A C atom (in C3H9Si; bonded to 3 H and Si; one of 3 alike) of reacted SiMe3Cl (split into C3H9Si (on O) and Cl (on Hf)) on OH-terminated m-HfO2(-111) (terminal OH: 2.3 nm⁻², bridging OH: 2.3 nm⁻²) (coverage 0.76 per nm²) was studied in r2SCAN on r2SCAN+rVV10 geometries (remark: other products may be lower), where its Bader charge on C in the ground state equals -0.73 e, its Bader charge on core-ionised C, counting the hole's positive charge equals -1.40 e, its number of electrons gained by the adsorbate on core-hole formation from Bader analysis, which overestimates the charge transfer equals 0.10 and its spread of initial-state C 1s binding-energy shifts over like sites (maximum minus minimum) equals 0.15 eV.
A C atom (bonded to 3 H and Si; one of 3 alike) of intact adsorbed SiHMe3 on Mo(110)-(2×1) with 0.5 ML of O in threefold hollow sites (coverage 0.89 per nm²) was studied in r2SCAN on r2SCAN+rVV10 geometries (remark: at best metastable, as a reacted form is lower), where its Bader charge on C in the ground state equals -0.80 e and its spread of initial-state C 1s binding-energy shifts over like sites (maximum minus minimum) equals 0.13 eV.
Within r2SCAN on r2SCAN+rVV10 geometries, a C atom (in C12H13Ru; bonded to 2 H and 2 C; one of 2 alike) of reacted (benzene)(1,3-cyclohexadiene)ruthenium (split into C12H13Ru (on Ru) and H (on Ru)) on clean Ru(0001) surface (coverage 0.99 per nm²) (remark: other products may be lower) is found to have a Bader charge on C in the ground state of 0.03 e and a spread of initial-state C 1s binding-energy shifts over like sites (maximum minus minimum) of 0.20 eV.
A C atom (in C2H5; bonded to 3 H and C) of reacted GaEt3 (split into C4H10Ga (on Al and O) and C2H5 (on Al)) on clean α-Al2O3(0001) (coverage 0.73 per nm²) was studied in r2SCAN on r2SCAN+rVV10 geometries (remark: other products may be lower), where its Bader charge on C in the ground state equals 0.02 e, its Bader charge on core-ionised C, counting the hole's positive charge equals -1.09 e and its number of electrons gained by the adsorbate on core-hole formation from Bader analysis, which overestimates the charge transfer equals 0.10.
A C atom (in C4H13N2Si; bonded to 3 H and N; one of 4 alike) of the adsorbed product of the step O-H* + SiH(NMe2)3 → O-SiH(NMe2)2* + HNMe2 on amorphous SiO2 with 4.1 OH per nm² (coverage 0.69 per nm²) was studied in r2SCAN on r2SCAN+rVV10 geometries (remark: one small patch, and a learned potential made the glass; the surface is metastable, as it has a lower form; the product may have lower forms), where its Bader charge on C in the ground state equals 0.37 e, its Bader charge on core-ionised C, counting the hole's positive charge equals -0.76 e, its number of electrons gained by the adsorbate on core-hole formation from Bader analysis, which overestimates the charge transfer equals 0.06 and its spread of initial-state C 1s binding-energy shifts over like sites (maximum minus minimum) equals 0.43 eV.
A C atom (bonded to 3 H and Si; one of 3 alike) of intact adsorbed SiMe3Cl on bare, unpassivated (-111) surface of the monoclinic polymorph of ZrO2 (coverage 0.75 per nm²) was studied in r2SCAN on r2SCAN+rVV10 geometries (remark: at best metastable, as a reacted form is lower), where its Bader charge on C in the ground state equals -0.72 e, its Bader charge on core-ionised C, counting the hole's positive charge equals -1.39 e, its number of electrons gained by the adsorbate on core-hole formation from Bader analysis, which overestimates the charge transfer equals 0.08 and its spread of initial-state C 1s binding-energy shifts over like sites (maximum minus minimum) equals 0.30 eV.
Within r2SCAN on r2SCAN+rVV10 geometries, a C atom (bonded to 3 F and C; C-F 1.33 to 1.34 Å, C-C 1.55 Å) of intact adsorbed hexafluoroacetylacetone (enol) on bare amorphous InGaZnO4 (coverage 0.86 per nm²) (remark: one small patch, and a learned potential made the glass; at best metastable, as a reacted form is lower; a bond of the surface opens) is found to have a Bader charge on C in the ground state of 1.89 e, a Bader charge on core-ionised C, counting the hole's positive charge of 0.93 e and a number of electrons gained by the adsorbate on core-hole formation from Bader analysis, which overestimates the charge transfer of 0.19.
Within r2SCAN on r2SCAN+rVV10 geometries, a C atom (in C4H10AlO; bonded to 3 H and Al) of reacted AlMe2(OiPr) (split into C4H10AlO (on W) and CH3 (on W)) on clean W(110) surface (coverage 0.88 per nm²) (remark: other products may be lower; a charge-transfer final state, so the main line may lie higher) is found to have a Bader charge on core-ionised C, counting the hole's positive charge of -1.36 e and a number of electrons gained by the adsorbate on core-hole formation from Bader analysis, which overestimates the charge transfer of 0.77.
Within r2SCAN on r2SCAN+rVV10 geometries, a C atom (bonded to 3 H and N; one of 4 alike) of intact adsorbed SiMe2(NMe2)2 on bare TiN(100) (coverage 0.86 per nm²) (remark: the hole is probably overscreened in this small cell) is found to have a Bader charge on core-ionised C, counting the hole's positive charge of -0.86 e and a number of electrons gained by the adsorbate on core-hole formation from Bader analysis, which overestimates the charge transfer of 0.61.
A C atom (bonded to 3 H and Si; one of 3 alike) of intact adsorbed SiHMe3 on Ir(111), with a quarter layer of O in fcc hollows (2×2) (coverage 0.98 per nm²) was studied in r2SCAN on r2SCAN+rVV10 geometries (remark: at best metastable, as a reacted form is lower), where its Bader charge on C in the ground state equals -0.81 e, its Bader charge on core-ionised C, counting the hole's positive charge equals -1.43 e and its number of electrons gained by the adsorbate on core-hole formation from Bader analysis, which overestimates the charge transfer equals 0.33.
A C atom (bonded to 3 H and N; C-N 1.44 Å; one of 8 alike) of gaseous tris(dimethylamido)aluminium dimer ([Al(NMe2)3]2) (isolated molecule) was studied in r2SCAN on r2SCAN+rVV10 geometries, where its Bader charge on C in the ground state equals 0.42 e, its Bader charge on core-ionised C, counting the hole's positive charge equals -0.74 e and its spread of initial-state C 1s binding-energy shifts over like sites (maximum minus minimum) equals 0.29 eV.
A C atom (bonded to 3 H and C) of intact adsorbed Si(nPr)(OMe)3 on clean Cu(111) surface (coverage 0.67 per nm²) was studied in r2SCAN on r2SCAN+rVV10 geometries, where its Bader charge on C in the ground state equals 0.11 e.
Within r2SCAN on r2SCAN+rVV10 geometries, a C atom (bonded to H and 2 C; one of 3 alike) of gaseous tris(acetylacetonato)gallium (Ga(acac)3) (isolated molecule) is found to have a Bader charge on C in the ground state of 0.01 e and a Bader charge on core-ionised C, counting the hole's positive charge of -1.27 e.
A C atom (in C2CoNO3; bonded to O and Co, and to Rh of the surface; one of 2 alike) of reacted Co(CO)3(NO) (split into C2CoNO3 (on Rh) and CO (on Rh)) on clean Rh(111) surface (coverage 1.01 per nm²) was studied in r2SCAN on r2SCAN+rVV10 geometries (remark: other products may be lower), where its Bader charge on C in the ground state equals 0.87 e, its Bader charge on core-ionised C, counting the hole's positive charge equals 0.20 e and its number of electrons gained by the adsorbate on core-hole formation from Bader analysis, which overestimates the charge transfer equals 1.04.
A C atom (bonded to 3 H and C) of gaseous butanol (BuOH) (isolated molecule) was studied in r2SCAN on r2SCAN+rVV10 geometries, where its Bader charge on C in the ground state equals 0.09 e and its Bader charge on core-ionised C, counting the hole's positive charge equals -1.07 e.
A C atom (in C14H17Ru; bonded to H, 2 C and Ru, and to Ru of the surface) of reacted Ru(EtCp)2 (split into C14H17Ru (on Al and Ru) and H (on Ru)) on bare RuAl(110) surface (coverage 1.00 per nm²) was studied in r2SCAN on r2SCAN+rVV10 geometries (remark: other products may be lower), where its Bader charge on C in the ground state equals -0.28 e, its Bader charge on core-ionised C, counting the hole's positive charge equals -1.24 e and its number of electrons gained by the adsorbate on core-hole formation from Bader analysis, which overestimates the charge transfer equals 0.82.